Compound  Space group  Case  Method  Remark  Result
tetragonal Ba$_2$TiSnO$_6$  P4mm  +1% equibiaxial strain in (001)  PBE  -  electron band mass 0.49 m_0
InGa3Se3S  P3m1  at 6 GPa  r2SCAN+D3(BJ)  -  electron band mass 0.56 m_0
rhombohedral CsCd$_4$P$_3$  R-3m  -  PET-OMat-S (machine-learned potential)  without LO-TO splitting  maximum zone-center phonon frequency (no LO-TO splitting) 260 cm⁻¹
monoclinic WMo$_3$S$_3$Te$_5$  Pm  at p = 1 GPa  PBE0@PBE  -  calculated energy band gap 1.73 eV
rhombohedral Sb  -  [11-20] axis strained uniaxially by -2%  PET-OMAD-S (machine-learned potential)  -  strain energy 2.124 meV atom⁻¹; uniaxial stress (tension positive) -1.067 GPa
alpha-GeSe  Pnma  -1.5% uniaxial strain along [001]  rev-vdW-DF2  -  largest Ge–ligand distance in the first coordination shell 2.621 Å; mean transverse normal strain 0.492 %
Nb  -  -  RPBE  -  near-Fermi-level density of states (DOS, window half-width ≈ 0.2 eV) 1.566 states/eV per atom; average Fermi velocity 5.427 10⁵ m/s
monoclinic HfCl$_4$  P2/c  -  PBE+D3(BJ)  -  low-frequency dielectric constant 5.6
monoclinic SnSi$_5$C$_6$  Pm  under biaxial strain of +1.5% in the (001) plane, other dimensions fixed  GFN1-xTB (tight binding)  -  electron band mass 0.43 m_0
hexagonal Hf$_4$VN$_3$  P6$_3$/mmc  -  PBEsol  -  cell volume per atom 13.2 Å³/atom
cubic PdTe$_2$  Pa-3  at p = 3 GPa  MACE-MPA-0 (machine-learned potential)  without LO-TO splitting  maximum zone-center phonon frequency (no LO-TO splitting) 156 cm⁻¹
LaY4N5  R-3m  +1% biaxial strain in the (0001) plane  r2SCAN  -  cell volume per atom 15.6 Å³/atom